Computed values

Crystal, Symmetry, Case, Theory, Remark, Result
(001) silicon with ZrO₂ over an interlayer of SiO₂, -, O atom (bonded to 2 Si at 1.65 to 1.66 Å with an angle of 142°; 3.0 Å from the defect's centre; 0.1 Å into the Si from the Si/SiO2 interface at the channel's upper face) at interstitial H (charge 0; spin moment 1 μB; 1.3 Å into the amorphous SiO2 from the Si/SiO2 interface at the channel's upper face) in a stack, HSE06 ΔSCF, atoms' shifts narrowly missed their lab check; one small model of the interface; the mean of any spin-split line, "EB(O 1s, with defect) − EB(O 1s, same atom without defect) -0.03 eV"
SiO2 on relaxed Si0.75Ge0.25(001), -, O atom (bonded to 2 Si at 1.60 to 1.63 Å with an angle of 133°; 3.3 Å from the defect's centre; 1.3 Å into the amorphous SiO2 from the interface) at a Ge dangling bond (backed by three Si) (charge 0; spin moment 1 μB; 0.6 Å into the Si0.75Ge0.25 from the interface) in a stack, HSE06 ΔSCF, atoms' shifts narrowly missed their lab check; one small model of the interface; the alloy is an ordered stand-in; the mean of any spin-split line, "O 1s core-electron binding energy shift (ΔCEBE), zeroed at the interior average of the amorphous SiO₂ film without the defect -0.92 eV"
a-In–Ga–Zn–O with cation ratio In:Ga:Zn = 2:1:3, -, "O atom (neighbours Ga at 1.91 Å (which has 4 O), Zn at 2.10 Å (4 O), Zn at 2.17 Å (4 O), In at 2.26 Å (5 O); 2.95 Å from the defect) at interstitial H (charge -1; as H on metal; nearest metals Zn at 1.7 Å, Zn at 1.8 Å, Zn at 1.9 Å, Ga at 3.5 Å and In at 3.5 Å)", LAK ΔSCF on r2SCAN geometries, "not checked against measurements; a learned potential made the glass; usually not the lowest form at this charge; includes a lasting rearrangement of the glass; without the cell's charged background, about 0.2 eV higher per unit of positive charge", O 1s core-level binding energy shift relative to the O average in the defect-free film 0.46 eV
HfSiO4 on Si(001), -, O atom (bonded to 1 Si at 1.67 Å and 2 Hf at 2.11 to 2.30 Å; 5.2 Å from the defect's centre; 3.2 Å into the amorphous HfSiO4 from the interface) at an O vacancy (charge +2; 2.8 Å into the amorphous HfSiO4 from the interface) in a stack, PBEsol ΔSCF on HSE06 geometries, atoms' shifts narrowly missed their lab check; one small model of the interface; a final state kept from drawing electrons into an empty level, "O 1s core-electron binding energy shift (ΔCEBE), zeroed at the interior average of the amorphous HfSiO₄ film without the defect 0.92 eV; O 1s binding energy shift due to initial-state effects, relative to the line averaged over the interior of the amorphous HfSiO₄ before the defect is introduced 1.16 eV; screening contribution to the O 1s binding-energy shift with respect to the average inside the a-HfSiO₄ without the defect -0.24 eV"
all-amorphous HfO₂-on-InGa₃Zn₂O₈ stack, -, O atom (bonded to 1 H at 1.00 Å and 3 Hf at 2.17 to 2.31 Å; bonded to the added H; 3.3 Å into the amorphous HfO2 from the interface) at an O vacancy with added 2 H (charge +4; 1.0 Å into the amorphous HfO2 from the interface) in a stack, HSE06 ΔSCF, atoms' shifts narrowly missed their lab check; one small model of the interface; includes a wider rearrangement of the stack; the passivant doesn't stay bonded at the defect, "O 1s core-electron binding energy shift (ΔCEBE), zeroed at the interior average of the amorphous HfO₂ film without the defect 2.05 eV"
amorphous InGaO_x (In/Ga = 1/2), -, "O atom (of a hydroxyl; neighbours Ga at 1.96 Å (which has 4 O), Ga at 2.23 Å (5 O), In at 2.38 Å (6 O); H at 0.970 Å; 0.97 Å from the defect) at an O vacancy holding two H (charge +2; as one H on metal and a hydroxyl; the missing O was bonded to 3 Ga; nearest metals Ga at 1.8 Å, Ga at 2.3 Å, Ga at 2.7 Å, Ga at 3.0 Å and Ga at 3.0 Å)", HSE06 ΔSCF on r2SCAN geometries, "a learned potential made the glass; without the cell's charged background, about 0.2 eV higher per unit of positive charge", O 1s core-level binding energy shift relative to the O average in the defect-free film 1.41 eV
beta-Ga₂O₃, C2/m, "Si replacing Ga paired with Mg replacing Ga, charge 0, on the Ga site with 6 O at 1.94 to 2.07 Å and the Ga site with 4 O at 1.84 to 1.87 Å, atom: O with 1 Si at 1.63 Å, 1 Ga at 1.87 Å and 1 Mg at 2.09 Å, 1.6 Å from the defect", HSE06 ΔSCF on r2SCAN geometries, such values missed their lab check, O 1s core-level shift relative to the same site in the perfect crystal 0.55 eV; O 1s binding energy minus its site-averaged value in the defect-free lattice 0.68 eV
GaN/SiO₂ heterostructure formed on the polar surfaces of GaN, -, O atom (bonded to 2 Si at 1.61 Å with an angle of 173°; 3.1 Å from the defect's centre; 2.5 Å into the amorphous SiO2 from the interface at the Ga face (0001) of GaN) at a Ga dangling bond (backed by three N) with added F (charge 0; at the interface at the Ga face (0001) of GaN) in a stack, HSE06 ΔSCF, atoms' shifts narrowly missed their lab check; one small model of the interface, "O 1s core-electron binding energy shift (ΔCEBE), zeroed at the interior average of the amorphous SiO₂ film without the defect -0.67 eV"
amorphous InGaO_x (In/Ga = 1/5), -, "O atom (neighbours Ga at 1.93 Å (which has 4 O), Ga at 1.96 Å (4 O), Ga at 2.00 Å (5 O); 1.98 Å from the defect) at an O vacancy (charge +2; the missing O was bonded to 3 Ga; nearest metals Ga at 1.8 Å, Ga at 2.0 Å, Ga at 2.3 Å, Ga at 2.5 Å and Ga at 3.2 Å)", HSE06 ΔSCF on r2SCAN geometries, "not checked against measurements; a learned potential made the glass; includes a lasting rearrangement of the glass; without the cell's charged background, about 0.2 eV higher per unit of positive charge", O 1s core-level binding energy shift relative to the O average in the defect-free film 0.41 eV
hydroxyl-covered hexagonal La₂O₃(0001) bearing 10.0 OH groups per square nanometer, -, "surface O atom (bonded to 2 La, and to Ta of the adsorbate; 0.1 Å above the adsorbate-free surface's top heavy atom) beside the adsorbed product of the step O-H* + Ta(NMe2)5 → O-Ta(NMe2)4* + HNMe2, 0.83 nm⁻² coverage", PBEsol ΔSCF on r2SCAN+rVV10 geometries, "its lab check passed, but had no case like this; one of several forms of this termination; the surface is metastable, as it has a lower form; the substrate's O line converged slowly; the product may have lower forms; a little less sure, as it converged slowly", O 1s core-level shift with respect to the substrate line 0.65 eV
"fluorinated anatase TiO2(101), with 5.2 terminal F and 5.2 bridging F per nm²", -, "O atom (bonded to C, and to Ti of the surface) of intact adsorbed acetylacetone (enol), coverage 0.86 per nm²", PBEsol ΔSCF on r2SCAN+rVV10 geometries, not checked against measurements; a bond of the surface opens, O 1s binding energy minus that of O bonded to C in gaseous acetylacetone 1.18 eV
amorphous In-Zn oxide (In:Zn = 5:1), -, "O atom (of a hydroxyl; neighbours In at 2.10 Å (which has 5 O), In at 2.23 Å (5 O), In at 2.36 Å (6 O); H at 1.018 Å; 1.02 Å from the defect) at an O vacancy holding two H (charge +2; as one H on metal and a hydroxyl; the missing O was bonded to 2 In and 1 Zn; nearest metals Zn at 1.9 Å, In at 2.3 Å, In at 2.5 Å, Zn at 2.7 Å and In at 3.4 Å)", LAK ΔSCF on r2SCAN geometries, "a learned potential made the glass; without the cell's charged background, about 0.2 eV higher per unit of positive charge", O 1s core-level binding energy shift relative to the O average in the defect-free film 1.35 eV
α-cristobalite SiO2(101) with 4.9 single silanols per nm², -, "O atom (in C2H6O2Sb; bonded to C and Sb; accepting an H bond from O) of the adsorbed product of the step O-Sb(OEt)2* + H2O → O-Sb(OH)(OEt)* + EtOH (earlier: Sb(OEt)3 binds at O-H and loses OEt as EtOH), coverage 0.61 per nm²", HSE06 ΔSCF on r2SCAN+rVV10 geometries, "not checked against measurements; the product may have lower forms; less sure, as electrons probably drifted into a level that the hole pulls down", core-level O 1s binding-energy shift (relative to O bonded to C and Sb in gaseous Sb(OEt)3) 0.67 eV
amorphous GaZnO_x (Ga/Zn = 2/1), -, "O atom (of a hydroxyl; neighbours Ga at 1.89 Å (which has 4 O), Ga at 2.14 Å (5 O); H at 0.979 Å; 0.98 Å from the defect) at interstitial H (charge +1; as a hydroxyl; nearest metals Ga at 2.3 Å, Ga at 2.6 Å, Ga at 2.7 Å, Ga at 3.1 Å and Ga at 3.3 Å)", HSE06 ΔSCF on r2SCAN geometries, "a learned potential made the glass; includes a lasting rearrangement of the glass; without the cell's charged background, about 0.2 eV higher per unit of positive charge", O 1s core-level binding energy shift relative to the O average in the defect-free film 1.24 eV
a-HfO₂/1L-WSe₂ heterostructure, -, O atom (bonded to 2 Hf at 1.96 to 2.00 Å with an angle of 107°; 3.9 Å from the defect's centre; 0.8 Å into the amorphous HfO2 from the interface) at a Se vacancy with added 2 H (charge 0; 2.0 Å into the monolayer WSe2 from the interface) in a stack, PBEsol ΔSCF on HSE06+D3(BJ) geometries, atoms' shifts narrowly missed their lab check; one small model of the interface, "EB(O 1s, with defect) − EB(O 1s, same atom without defect) 0.13 eV; O 1s binding-energy shift excluding final-state screening, vs. the same atom with no defect 0.07 eV; core-hole screening contribution to the O 1s shift with respect to the same atom in the absence of the defect 0.06 eV"
amorphous InGaO_x (In/Ga = 1/1), -, "O atom (neighbours Ga at 1.89 Å (which has 4 O), Ga at 1.93 Å (4 O), Ga at 1.94 Å (4 O); 2.34 Å from the defect) at an O vacancy (charge 0; the missing O was bonded to 2 In and 2 Ga; nearest metals In at 2.0 Å, Ga at 2.0 Å, Ga at 2.4 Å, In at 2.9 Å and In at 3.4 Å)", r2SCAN ΔSCF, not checked against measurements; a learned potential made the glass, O 1s core-level binding energy shift relative to the O average in the defect-free film 0.98 eV
amorphous InZnO_x (In/Zn = 1/5), -, O atom (of those within 4 Å) whose 1s level changes most at an O vacancy (charge +2), r2SCAN ΔSCF, "not checked against measurements; a learned potential made the glass; without the cell's charged background, about 0.2 eV higher per unit of positive charge; some sites aren't minima in HSE06; some sites include a lasting rearrangement of the glass", "O 1s ⟨ΔEb⟩ over 25 sites (zero at the mean O binding energy of the film without defects) 0.33 eV; O 1s BE shift vs. the defect-free film's O mean (lowest of 25 sites) -0.67 eV; O 1s core-level binding energy shift relative to the O average in the defect-free film (maximum over 25 sites) 0.87 eV; O 1s XPS binding energy shift from the oxygen average of the defect-free film, mean of the 3 sites coordinated to 2 In and 2 Zn 0.13 eV; O 1s XPS binding energy shift from the oxygen average of the defect-free film, mean of the 11 sites coordinated to 1 In and 3 Zn 0.34 eV; O 1s core-level shift (CLS) averaged over the 9 sites with 4 Zn as bonded neighbours and referenced to the mean O binding energy in the defect-free film 0.36 eV"
cubic In₂O₃, -, "In vacancy paired with Mo replacing In, charge 0, on the In site with 6 O at 2.18 Å and the In site with 6 O at 2.13 to 2.23 Å, atom: O with 1 Mo at 1.78 Å and 1 In at 2.29 Å, 1.8 Å from the defect", PBEsol ΔSCF on r2SCAN geometries, such values missed their lab check, O 1s core-electron binding energy shift (ΔCEBE) relative to the pristine lattice 0.82 eV
all-amorphous ZrO₂-on-Al₂O₃ stack, -, O atom (bonded to 3 Zr at 2.04 to 2.21 Å; 2.0 Å from the defect's centre; 1.0 Å into the amorphous ZrO2 from the interface) at an O vacancy (charge +1; spin moment 1 μB; 1.8 Å into the amorphous ZrO2 from the interface) in a stack, PBEsol ΔSCF on HSE06 geometries, atoms' shifts narrowly missed their lab check; one small model of the interface; the mean of any spin-split line, "EB(O 1s, with defect) − EB(O 1s, same atom without defect) 0.43 eV"
a-In–Ga–Zn–O with cation ratio In:Ga:Zn = 10:1:1, -, "O atom (of a hydroxyl; neighbours In at 2.14 Å (which has 5 O), In at 2.17 Å (6 O); H at 0.966 Å; 0.97 Å from the defect) at interstitial H (charge +1; as a hydroxyl; nearest metals In at 2.8 Å, Zn at 2.8 Å, In at 2.9 Å, Ga at 3.4 Å and In at 3.7 Å)", LAK ΔSCF on r2SCAN geometries, "a learned potential made the glass; includes a lasting rearrangement of the glass; without the cell's charged background, about 0.2 eV higher per unit of positive charge", O 1s core-level binding energy shift relative to the O average in the defect-free film 1.51 eV
monoclinic HfO2(010) between TiN(001) electrodes with 7.5 more O per nm², -, O atom (bonded to 1 Ti at 1.98 Å and 2 Hf at 2.12 Å; 2.4 Å from the defect's centre; 1.9 Å into the monoclinic HfO2(010) from the electrode's outer plane) at an O vacancy (4.1 Å into the monoclinic HfO2(010) from the electrode's outer plane) in a stack, PBEsol ΔSCF on r2SCAN geometries, atoms' shifts narrowly missed their lab check; one small model of the interface; includes a wider rearrangement of the stack; atoms move off their sites; the defect has rebonded away from its first site; a lower structure may be missing, "EB(O 1s, with defect) − EB(O 1s, same atom without defect) 0.56 eV; O 1s binding-energy shift excluding final-state screening, vs. the same atom with no defect 0.32 eV; core-hole screening contribution to the O 1s shift with respect to the same atom in the absence of the defect 0.24 eV"
tetragonal HfSiO₄, I4₁/amd, "Si-on-Hf antisite defect paired with a Si-on-Hf antisite defect, charge -2, atom: O with 1 Si at 1.58 Å and 1 Hf at 2.06 Å, 2.2 Å from the defect", HSE06 ΔSCF on r2SCAN geometries, such values missed their lab check, O 1s core-electron binding energy shift (ΔCEBE) relative to the pristine lattice -1.97 eV
SiO₂ film on (1-100)-oriented 4H-SiC, -, "O atom (bonded to 1 H at 1.00 Å, 1 C at 1.52 Å and 1 Si at 1.84 Å; bonded to the added H; 1.1 Å into the amorphous SiO2 from the interface) at interstitial H (charge +1; 1.3 Å into the amorphous SiO2 from the interface) in a stack", HSE06 ΔSCF, atoms' shifts narrowly missed their lab check; one small model of the interface, "EB(O 1s, with defect) − EB(O 1s, same atom without defect) 3.32 eV"
a-In–Ga–Zn–O with cation ratio In:Ga:Zn = 3:2:1, -, "O atom (neighbours In at 2.13 Å (which has 5 O), In at 2.16 Å (6 O), In at 2.21 Å (6 O), In at 2.35 Å (5 O)), defect-free, melt-quenched sample 4", r2SCAN ΔSCF, not checked against measurements; a learned potential made the glass, O 1s core-level binding energy shift relative to the O average in the defect-free film -0.31 eV